First-principles data

Calculations on BaMnRhAs<sub>2</sub> (I-4m2) with r²SCAN yield an electronic density of states near the Fermi level (within about 0.4 eV) of 0.578 states/eV per atom, a spin polarization P close to the Fermi level of 32.26 % and a maximum local spin moment of 3.395 μB.

Calculations on an O<sub>N</sub> center in Ca<sub>4</sub>Sn<sub>2</sub>N (I4<sub>1</sub>/amd) (1 in every 4 substituted) with HSE yield an electronic density of states near the Fermi level (within about 0.4 eV) of 0.392 states/eV per atom.

Calculations on PuRu<sub>2</sub>Si<sub>2</sub> (I4/mmm) with r²SCAN yield an electronic density of states near the Fermi level (within about 0.4 eV) of 0.788 states/eV per atom, a spin polarization P close to the Fermi level of 39.95 % and a maximum local spin moment of 4.978 μB.

With LDA, we obtain for Ta<sub>3</sub>WS<sub>7</sub>Se (Cm) an electronic density of states near the Fermi level (within about 0.4 eV) of 0.512 states/eV per atom.

Calculations on a neutral Vac<sub>Nb</sub> center in Nb<sub>2</sub>AuC (R-3m) (periodic cell with 28 atoms) with HSE yield an electronic density of states near the Fermi level (within about 0.4 eV) of 0.368 states/eV per atom.

With HSE, we obtain for a neutral Vac<sub>Sr</sub> center (site 2 of 4) in Sr<sub>10</sub>Bi<sub>4</sub>O<sub>3</sub> (I4/mmm) (periodic cell with 34 atoms) (remark: doubtful) an electronic density of states near the Fermi level (within about 0.4 eV) of 0.264 states/eV per atom.

Calculations on a Mg<sub>Ag</sub> center (site 5 of 5) in Ag<sub>4</sub>Cu (P4/mmm) (6.25% Mg substitution) with HISS (remark: doubtful: differences from other cells or methods may come from unequal k-meshes, smearings or other settings) yield an electronic density of states near the Fermi level (within about 0.4 eV) of 0.224 states/eV per atom.

Calculations on an O<sub>N</sub> center (next to 2 Hf, 2 Ti and 2 V) in Hf<sub>2</sub>Ti<sub>3</sub>VN<sub>6</sub> (Pm) (1 in every 12 substituted) with r²SCAN (remark: doubtful: two programs disagree under PBEsol) yield an electronic density of states near the Fermi level (within about 0.4 eV) of 0.380 states/eV per atom, a total spin moment m<sub>s</sub> of the cell of 3.745 μB and a maximum local spin moment of 1.882 μB.

With LDA, we obtain for a Si<sub>Ru</sub> center in RuB<sub>2</sub> (ruthenium diboride) (Pmmn) (1 in every 8 substituted) an electronic density of states near the Fermi level (within about 0.4 eV) of 0.266 states/eV per atom.

With r2SCAN+rVV10, we obtain for a neutral C<sub>i</sub> center in MnHfAs<sub>2</sub> (P-3m1) (periodic cell with 32 atoms) an electronic density of states near the Fermi level (within about 0.4 eV) of 0.344 states/eV per atom, a spin polarization P close to the Fermi level of 3.38 % and a maximum local spin moment of 4.176 μB.

Calculations on a neutral Co vacancy (next to 12 Co) in Co7Cu (Fm-3m) (32-atom cell) with GGA-PBEsol yield an electronic density of states near the Fermi level (within about 0.4 eV) of 1.170 states/eV per atom, a spin polarization P close to the Fermi level of -68.09 % and a maximum local spin moment of 1.737 μB.

Calculations on a neutral S vacancy (site 1 of 2) in Sc4AsS3 (I4/mmm) (32-atom cell) with HSEsol yield an electronic density of states near the Fermi level (within about 0.4 eV) of 0.409 states/eV per atom.